Computed values

Within r2SCAN+rVV10, monoclinic HfO2, space group P21/c, with Sc on 3.12% and Ta on 3.12% of cation sites (no applied stress, one SQS realization with cell contents Hf30ScTaO64) (remark: not checked against measurements) is found to have an energy relative to the polar Pca21 phase of -45.0 meV per formula unit.
Within DFT (PBEsol), tetragonal (P42/nmc) HfO2 doped with 18.8 at.% Ti (cation basis) (no applied stress, one SQS realization with cell contents Hf26Ti6O64) (remark: the same calculation in r2SCAN+rVV10 missed its lab check; the tetragonal cell is distorted, and is tetragonal only on average) is found to have an energy relative to the polar Pca21 phase of 26.4 meV per formula unit.
monoclinic ZrO2, space group P21/c, with Ga on 6.25% and Nb on 6.25% of cation sites (no applied stress, one SQS realization with cell contents Zr28Ga2Nb2O64) was studied in r2SCAN meta-GGA (remark: not checked against measurements), where its energy relative to the polar Pca21 phase equals -45.0 meV per formula unit.
Within HSE06 on r2SCAN+rVV10 geometries, vacancy-compensated La-doped Hf0.5Zr0.5O2 in the antipolar Pbca structure, 12.5% La on cation sites, 3.12% V_O on O sites (no applied stress, one SQS realization with cell contents Hf14Zr14La4O62) (remark: not checked against measurements) is found to have an energy relative to the polar Pca21 phase of 4.1 meV per formula unit.
Within r2SCAN+rVV10, monoclinic (P21/c) ZrO2 with Y on 6.25% of the cation sites and compensating vacancies on 1.56% of the O sites, with the dopants filling adjacent cation planes in turn, normal to the polar phase's c axis (stress-free, Zr30Y2O63 cell) (remark: not checked against measurements) is found to have an energy relative to the polar Pca21 phase of -25.5 meV per formula unit.
Within r2SCAN+rVV10, non-polar orthorhombic (Pbcn) HfO2 with Ta on 6.25% of the cation sites and N on 3.12% of the anion sites (stress-free, one quasi-random Hf30Ta2O62N2 cell) (remark: not checked against measurements) is found to have an energy relative to the polar Pca21 phase of 53.9 meV per formula unit.
antipolar orthorhombic (Pbca) HfO2 with Sc on 6.25% of the cation sites, compensating vacancies on 1.56% of the O sites and uncompensated vacancies on 3.12% of the O sites (stress-free, one quasi-random Hf30Sc2O61 cell) was studied in HSE06 on r2SCAN+rVV10 geometries (remark: not checked against measurements), where its energy relative to the polar Pca21 phase equals -8.1 meV per formula unit.
antipolar orthorhombic (Pbca) HfO2 with N on 6.25% of the anion sites and compensating vacancies on 3.12% of the O sites (stress-free, Hf32O58N4 cell) was studied in HSE06 on r2SCAN+rVV10 geometries (remark: not checked against measurements), where its energy relative to the polar Pca21 phase equals 2.9 meV per formula unit.
Within HSE06 on r2SCAN+rVV10 geometries, antipolar orthorhombic (Pbca) Hf0.5Zr0.5O2 with Al on 6.25% of the cation sites, compensating vacancies on 1.56% of the O sites and uncompensated vacancies on 3.12% of the O sites (stress-free, one quasi-random Hf15Zr15Al2O61 cell) (remark: not checked against measurements) is found to have an energy relative to the polar Pca21 phase of 8.7 meV per formula unit.
Within r2SCAN meta-GGA, antipolar orthorhombic (Pbca) ZrO2 with La on 12.5% of the cation sites and Ta on 12.5% of the cation sites (stress-free, one quasi-random Zr24La4Ta4O64 cell) (remark: not checked against measurements; the polar phase is strongly distorted) is found to have an energy relative to the polar Pca21 phase of 15.2 meV per formula unit.
monoclinic (P21/c) ZrO2 with Pb on 3.12% of the cation sites and compensating vacancies on 1.56% of the O sites (stress-free, one quasi-random Zr31PbO63 cell) was studied in DFT (PBEsol) (remark: not checked against measurements), where its energy relative to the polar Pca21 phase equals -38.0 meV per formula unit.
Within HSE06 on r2SCAN+rVV10 geometries, HfO2 in the orthorhombic Pbcn structure with 12.5% Ce substitution on the cation sublattice (no applied stress, one SQS realization with cell contents Hf28Ce4O64) (remark: not checked against measurements) is found to have an energy relative to the polar Pca21 phase of 5.9 meV per formula unit.
Within DFT (PBEsol), monoclinic (P21/c) Hf0.5Zr0.5O2 with Gd on 3.12% and Ga on 3.12% of cation sites and compensating vacancies on 1.56% of O sites (no applied stress, one SQS realization with cell contents Hf15Zr15GdGaO63) (remark: not checked against measurements) is found to have an energy relative to the polar Pca21 phase of -47.7 meV per formula unit.
Within HSE06 on r2SCAN+rVV10 geometries, antipolar orthorhombic (Pbca) ZrO2 with Gd on 6.25% of the cation sites, Ge on 3.12% of the cation sites and compensating vacancies on 1.56% of the O sites (stress-free, one quasi-random Zr29Gd2GeO63 cell) (remark: not checked against measurements) is found to have an energy relative to the polar Pca21 phase of 2.0 meV per formula unit.
the tetragonal (P42/nmc) phase of Hf0.5Zr0.5O2 with cation-site Gd on 3.12% of cation sites and anion-site F on 1.56% of anion sites (no applied stress, one SQS realization with cell contents Zr16Hf15GdO63F) was studied in r2SCAN+rVV10 (remark: this method missed its lab check), where its energy relative to the polar Pca21 phase equals 51.8 meV per formula unit.
the non-polar Pbcn phase of HfO2 with 9.38% of the cations replaced by Zn and 4.69% of the O sites vacant for charge compensation (no applied stress, one SQS realization with cell contents Hf29Zn3O61) was studied in HSE06 on r2SCAN+rVV10 geometries (remark: not checked against measurements), where its energy relative to the polar Pca21 phase equals 59.9 meV per formula unit.